Simulation summary

[HSE06 hybrid DFT] Cs3TaO4 (Pnma, #62): cell volume per atom = 25.7 A^3/atom
[Boltzmann equation in PET-MAD, on a structure that the potential relaxed and DFT didn't] Sr3ScB3O9 (R-3, #148), temperature: 300: wave-like tunneling fraction of κL at 300 K from the Boltzmann transport equation with a machine learning potential = 23.54 %, 4ph share of the total scattering rate of heat-carrying phonons at 300 K (phonon BTE with an ML potential) = 4.5 %, Λ50 at 300 K (phonon BTE, MLIP) = 13.3 nm, lattice contribution to the a-axis thermal conductivity at 300 K (MLFF + BTE) = 1.68 W/mK, MLIP-based phonon thermal conductivity in the b direction at 300 K from Boltzmann transport theory = 1.68 W/mK, κL,c(300 K) from MLIP + phonon BTE = 2.19 W/mK
[r2SCAN meta-GGA] Nb2CuAl3 (P4332, #212): net magnetic moment μ = 0.00 μB per atom
[r2SCAN meta-GGA] YPt2In (P63/mmc, #194): net magnetic moment μ = 0.00 μB per atom
[strained cells' levels (r2SCAN, without spin-orbit coupling)] wurtzite-derived magnesium germanium nitride: CBM deformation potential E_def = 5.3 eV
[an optimally tuned hybrid (PBE-based, with a spin-orbit correction)] 2H-silver aluminum oxide: theoretical lowest direct band gap minus fundamental band gap from the optimally tuned hybrid = 1.21 eV
[r2SCAN meta-GGA] γ-lead tetragermanate: G = 51 GPa, modulus of elasticity in tension = 133 GPa
[r2SCAN, from the Fermi surface] CaAg2Ge2 (I4/mmm): mean plasma frequency = 5.44 eV
[r2SCAN meta-GGA] olivine-type calcium thiosilicate: cell volume per atom = 24.7 A^3/atom
[HSE06 with spin-orbit coupling, on the junction's k-mesh] Ag3Mg2SbO6 (R-3c), plane: (0 0 1), donors: 10, acceptors: 10, bias: 0.3, permittivity: 2: theoretical SOC-included band gap of the junction's host crystal = 2.35 eV
[r2SCAN, with independent particles] Sr3Rh8B6 (Fmmm, #69): k (film, λ = 365 nm) = 2.06, film refractive index at 365 nm = 2.38
[r2SCAN meta-GGA] half-Heusler MgCuBi: G = 34 GPa, modulus of elasticity in tension = 88 GPa
[r2SCAN meta-GGA] ZnBeSe2 (I-42d, #122): cell volume per atom = 19.8 A^3/atom
[DFT (PBEsol)] Ca2InN (Cmcm): calculated density = 4.07 g/cm3, formation energy with respect to competing phases = -17 meV per atom, total density of states (TDOS) at EF = 0.31 per eV per atom; vs measured: Ca2InN (orthorhombic): density 3.915 g/cm³ (single crystal, 160 K, X-ray density from lattice parameters)
[r2SCAN meta-GGA] Mg2ZrIn3 (Cmmm, #65): E_f = -0.29 eV atom⁻¹
[r2SCAN meta-GGA] NaTbO2 (I41/amd): calculated density = 6.46 g/cm3, formation energy with respect to competing phases = -118 meV per atom